Task: estimate the PET-OMat-S (machine-learned potential) result for PbSrHf2O6 in P4/mmm (at 3 GPa).
Answer: lowest q = 0 optical phonon frequency ν_opt (minus sign if imaginary) -83.00 cm⁻¹

Q: What does PET-OMat-S (machine-learned potential) give for SnSi2Ge3 in I-4m2 (+3% biaxial strain in the (001) plane)?
A: The lowest q = 0 optical phonon frequency ν_opt (minus sign if imaginary) is 66.02 cm⁻¹.

Task: estimate the SevenNet-0 (machine-learned potential) result for Nb2BiK3O9 in P4mm.
Answer: lowest q = 0 optical phonon frequency ν_opt (minus sign if imaginary) -266.0 cm⁻¹

Task: estimate the GFN1-xTB (tight binding) result for α-gallium mononitride (+1% uniaxial strain along [1-100]).
Answer: lowest q = 0 optical phonon frequency ν_opt (minus sign if imaginary) 96.86 cm⁻¹

Task: estimate the PET-OMat-S (machine-learned potential) result for SnCd4S3Te2 in I4mm.
Answer: lowest q = 0 optical phonon frequency ν_opt (minus sign if imaginary) -97.97 cm⁻¹

Q: What does PET-MAD-S 1.6 (machine-learned potential) give for trigonal Te in P3221 (+2.4% uniaxial strain along [0001])?
A: The lowest q = 0 optical phonon frequency ν_opt (minus sign if imaginary) is 80.34 cm⁻¹.

Q: What does PBEsol+D3 give for 2H-AuAlO2 in P63/mmc?
A: The lowest q = 0 optical phonon frequency ν_opt (minus sign if imaginary) is 36.78 cm⁻¹.

Task: estimate the PBE result for ScInN2 in P3m1 (+1.2% biaxial strain in the (0001) plane).
Answer: lowest q = 0 optical phonon frequency ν_opt (minus sign if imaginary) 124.0 cm⁻¹, average ε∞ 7.069 and direction-averaged n(0) 2.659

Q: What does rVV10 give for ZrHf3S8 in P-3m1?
A: The lowest q = 0 optical phonon frequency ν_opt (minus sign if imaginary) is 16.67 cm⁻¹.

Q: What does PBEsol give for K3PCl6 in Fm-3m?
A: The lowest q = 0 optical phonon frequency ν_opt (minus sign if imaginary) is -64.90 cm⁻¹.

Q: What does PBE give for a 2D sheet of antimony tritelluride (Sb2Te3) (-3% biaxial strain in its plane)?
A: The lowest q = 0 optical phonon frequency ν_opt (minus sign if imaginary) is 45.87 cm⁻¹.

Q: What does PBEsol give for Al7Ni in I4/mmm (+2.4% biaxial strain in the (001) plane)?
A: The lowest q = 0 optical phonon frequency ν_opt (minus sign if imaginary) is 54.95 cm⁻¹.

Q: What does PBEsol give for Mg2SSe in P4/mmm (+0.75% uniaxial strain along [110])?
A: The lowest q = 0 optical phonon frequency ν_opt (minus sign if imaginary) is 88.62 cm⁻¹.

Q: What does r2SCAN give for a 2D sheet of CdPSe3 (remark: doubtful)?
A: The lowest q = 0 optical phonon frequency ν_opt (minus sign if imaginary) is 22.59 cm⁻¹.

Task: estimate the PBEsol result for wurtzite ZnSe in P63mc (+1% biaxial strain in the (0001) plane).
Answer: lowest q = 0 optical phonon frequency ν_opt (minus sign if imaginary) 51.98 cm⁻¹

Task: estimate the PET-OMAD-S (machine-learned potential) result for Ni3Sb in P6_3/mmc (+1.5% biaxial strain in the (0001) plane, other dimensions held).
Answer: lowest q = 0 optical phonon frequency ν_opt (minus sign if imaginary) 99.55 cm⁻¹

Q: What does MACE-MPA-0 (machine-learned potential) give for Ga2GeSiO7 in Cm?
A: The lowest q = 0 optical phonon frequency ν_opt (minus sign if imaginary) is -34.21 cm⁻¹.

Q: What does r2SCAN give for ZnCdMgTe3 in P3m1?
A: The lowest q = 0 optical phonon frequency ν_opt (minus sign if imaginary) is 29.25 cm⁻¹, the average ε∞ is 6.661 and the direction-averaged n(0) is 2.581.

Task: estimate the MACE-MPA-0 (machine-learned potential) result for MnBC in P-6m2.
Answer: lowest q = 0 optical phonon frequency ν_opt (minus sign if imaginary) 161.3 cm⁻¹

Q: What does PBE+D3(BJ) give for ZrSSe in C2/m?
A: The lowest q = 0 optical phonon frequency ν_opt (minus sign if imaginary) is 65.58 cm⁻¹.

Q: What does PBEsol give for AlGaAsSb in P3m1 (+3.6% shear strain between [1-100] and [0001])?
A: The lowest q = 0 optical phonon frequency ν_opt (minus sign if imaginary) is 45.47 cm⁻¹.

Q: What does MACE-MPA-0 (machine-learned potential) give for Zn2RuTa in Fm-3m?
A: The lowest q = 0 optical phonon frequency ν_opt (minus sign if imaginary) is 53.79 cm⁻¹.

Task: estimate the PBE result for defect chalcopyrite CdGa2Te4 in I-4.
Answer: lowest q = 0 optical phonon frequency ν_opt (minus sign if imaginary) 49.61 cm⁻¹

Q: What does PBE+D3 give for GaInSb2 in P3m1 (-1% uniaxial strain along [11-20])?
A: The lowest q = 0 optical phonon frequency ν_opt (minus sign if imaginary) is 59.15 cm⁻¹.